First-principles data

Calculations on a W dopant on an Al site in wurtzite AlN (space group P6_3mc) (charge -1, spin 2, about Cs symmetry, nucleus: Al with 4 N at 1.85 to 1.91 Å, 3.07 Å from the atom with the most spin) with DD-PBE0 on HSE06 geometries (remark: sensitive to the k-mesh; the sign means little, as η is near 1) yield a quadrupole coupling eQVzz/h of ²⁷Al of -2.08 MHz. With HSE06, we obtain for an Y dopant on an Al site adjacent to a Ga dopant on an Al site in alpha-Al2O3 (space group R-3c) (charge +1, spin 1/2, about C1 symmetry, nucleus: Al with 6 O at 1.80 to 2.02 Å, 2.0 Å from the atom with the most spin) a quadrupole coupling eQVzz/h of ²⁷Al of 4.72 MHz, a field-gradient asymmetry η of 0.81, a net spin on the atom (in its Voronoi cell) of -0.006 electrons, a net s spin on the atom (in its PAW sphere) of -0.001 electrons, a net p spin on the atom (in its PAW sphere) of -0.003 electrons and a net d spin on the atom (in its PAW sphere) of -0.002 electrons.